Computed values

[MACE-MPA-0 (machine-learned potential)] SbTeO [I4/mmm] (remark: doubtful: it relaxed to a cell whose proportions differ from the given one's by over 8%): heat of formation = -0.7 eV atom⁻¹
[MS2] Ca₂HgO₂I₂ [C2/m], on the lattice of Ca2HgO2Br2: electron effective mass m* = 0.49 mₑ